Computed values

Formula, Space group, Case, Method, Remark, Result, experiment
Ca3Mg, Pm-3m, -, DFT-r2SCAN, -, volume 36.9 Å³/atom, -
TaPtCuZn, F-43m, -, PET-OMAD-S (machine-learned potential), -, volume 14.5 Å³/atom, -
tetragonal perovskite barium titanate, -, "(110) biaxial strain, ε∥ = -2.4%, ε⊥ = 0", SOGGA, -, lowest optical phonon at the zone centre (negative if imaginary) 48.28 cm⁻¹; mean electronic relative permittivity 6.698; long-wavelength refractive index (mean over directions) 2.588, "unstrained BaTiO3 (P4mm): electronic permittivity = 5.76 (square of refractive index), refractive index = 2.4 (average)"
spinel cadmium aluminate, Fd-3m, -, DFT-PBEsol, -, mean electronic relative permittivity 3.769; long-wavelength refractive index (mean over directions) 1.941; birefringence (extraordinary less ordinary index) 0.000, -
Al3PAsSb, Cm, -, mBJ, -, mean electron effective mass 0.38 m_e, -
BaMgAu2, R-3m, -, DFT-PBEsol, -, volume 26.0 Å³/atom, -
SnPb2O6, C2/m, -, SevenNet-l3i5 (machine-learned potential), -, transverse speed of sound in a polycrystal 1.957 km/s; elastic Debye temperature 267.7 K, -
NbWAsP, Imm2, -, DFT-PBEsol, without LO-TO splitting, highest zone-center phonon frequency 413 cm-1, -
InGa4P5, Imm2, -, DFT-PBEsol, -, longitudinal speed of sound in a polycrystal 5.769 km/s; transverse speed of sound in a polycrystal 3.319 km/s; elastic Debye temperature 397.2 K, -
In4AlAs5, I-4, -, DFT-PBEsol, -, elastic constant C44 37.78 GPa; Poisson's ratio (Hill average) 0.290; Vickers hardness (empirical estimate) 4.310 GPa; longitudinal speed of sound in a polycrystal 4.265 km/s; transverse speed of sound in a polycrystal 2.320 km/s; elastic Debye temperature 257.0 K, -
LiZn2GaO4, I-42m, -, DFT-PBEsol, -, lowest optical phonon at the zone centre (negative if imaginary) 148.1 cm⁻¹; mean electronic relative permittivity 4.000; long-wavelength refractive index (mean over directions) 2.000, -
B2Ga2Al3P7, R3m, -, GFN1-xTB (tight binding), without LO-TO splitting, highest zone-center phonon frequency 650 cm-1, -
Zr3GeO8, I-42m, under biaxial strain of +2% in the (110) plane, DFT-r2SCAN, -, "energy relative to the unstrained cell 9.229 meV/atom; mean in-plane stress, positive in tension 6.438 GPa", -
Mn2IrSn, F-43m, -, DFT-r2SCAN, not the ground state; without LO-TO splitting, highest zone-center phonon frequency 223 cm-1, -
AgNi2AlO4, I-42m, -, rVV10, -, largest spin moment on one atom 1.511 μB, -
pyrite-type SiN2, -, uniaxial strain ε = -1% along [111], r2SCAN+D3(BJ), -, "energy relative to the unstrained cell 2.047 meV/atom; uniaxial stress, positive in tension -9.113 GPa", -
ZrOHI, R-3m, at 2 GPa, DFT (LDA), -, volume 14.6 Å³/atom, -
Mg4ZnS5, I4/m, -, DFT-HSE06, doubtful, hole mass (harmonic mean over directions) 0.683 m_e, -
TmBi2O4Br, P4/mmm, under biaxial strain of +0.75% in the (001) plane, DFT-r2SCAN, -, "density of states within about 0.2 eV of the Fermi level 0.653 states/eV per atom; spin polarisation near the Fermi level -100 %; largest spin moment on one atom 1.919 μB; energy relative to the unstrained cell 1.488 meV/atom; mean in-plane stress, positive in tension 1.781 GPa", -
Zn4SSe2Te, P-4m2, -, DFT-PBEsol, -, lowest optical phonon at the zone centre (negative if imaginary) 50.35 cm⁻¹, -
Ti2MnFePt4, Cmmm, -, DFT-r2SCAN, -, density 13.94 g/cm³; mean distance to the nearest neighbour 2.731 Å; lattice constant a 5.569 Å; lattice constant b 7.583 Å; lattice constant c 5.568 Å; mean distance from Fe to its 12 nearest neighbours 2.748 Å, -
TiNb5C3, R3, -, DFT-PBEsol, -, density of states within about 0.2 eV of the Fermi level 0.622 states/eV per atom, -
SnGeSi2O8, Cmm2, -, DFT-HSE06, -, computed band gap 4.65 eV, -
RuGeSi, P-62m, -, PET-OMat-S (machine-learned potential), doubtful: the cell is unstable against strain in DFT, elastic constant C44 22.31 GPa; Poisson's ratio (Hill average) 0.462, -